First-principles data

bare W(110), surface W atom (bonded to 10 W, and to 2 C of the adsorbate; 0.1 Å above the adsorbate-free surface's top heavy atom) beside intact adsorbed 1,3-dimethylimidazol-2-ylidene, coverage 0.88 per nm² by RPBE ΔSCF on r²SCAN+rVV10 geometries (remark: its lab check passed, but had no case like this) => BE(W 4f7/2) relative to the Fermi edge with single-line experimental calibration 31.28 eV, ΔBE(W 4f7/2) vs. the substrate peak -0.11 eV